Calculated properties

monoclinic HfO2, Hf vacancy (VHf), charge -3, spin 1/2, about C1 symmetry, nucleus: O with 4 Hf at 2.17 to 2.29 Å and 1 O at 2.20 Å, 2.2 Å from the atom with the most spin by PBEsol on HSE06 geometries (remark: this charge is never the stable one) -> ¹⁷O A_iso -44.6 MHz, uniaxial hyperfine constant b of the oxygen-17 nucleus (A∥ = a + 2b) -36.3 MHz, ¹⁷O quadrupole coupling constant -3.40 MHz, net spin within the atom's Voronoi cell 0.229 electrons
alpha-Al2O3 (space group R-3c), Hf substitutional on Al (HfAl), charge 0, spin 1/2, about C3 symmetry, nucleus: O with 4 Al at 1.86 to 1.98 Å, 3.3 Å from the atom with the most spin, mean of 3 alike by PBEsol on HSE06 geometries -> ¹⁷O A_iso -37.7 MHz, uniaxial hyperfine constant b of the oxygen-17 nucleus (A∥ = a + 2b) -1.68 MHz, ¹⁷O quadrupole coupling constant 2.12 MHz, net spin within the atom's Voronoi cell 0.035 electrons
alpha-quartz SiO2 (space group P3221), P on Si's site next to interstitial F, charge +1, spin 1/2, about C1 symmetry, nucleus: O with 2 Si at 1.63 to 1.65 Å, 2.18 Å from the atom with the most spin by r2SCAN on HSE06 geometries (remark: HSE06, which gave the structure, may spread the hole too far; in a test radical the isotropic part was over 25% off the all-electron value) -> ¹⁷O A_iso -70.3 MHz, uniaxial hyperfine constant b of the oxygen-17 nucleus (A∥ = a + 2b) -35.7 MHz
Ga1 In1 O4 Zn1 (space group P2/m), complex of a Li substitutional on Zn and a N substitutional on O (LiZn–NO), Ga and Zn ordered in rows, charge -1, spin 1/2, on the O site with 2 Ga and 2 Zn at a mean 2.03 Å, about Cs symmetry, nucleus: O with 1 Ga at 2.00 Å and 3 In at 2.19 to 2.21 Å, 2.79 Å from the atom with the most spin, mean of 2 alike by DD-PBE0 on HSE06 geometries -> ¹⁷O A_iso -7.99 MHz, uniaxial hyperfine constant b of the oxygen-17 nucleus (A∥ = a + 2b) -4.16 MHz, ¹⁷O quadrupole coupling constant -1.04 MHz, net spin within the atom's Voronoi cell 0.022 electrons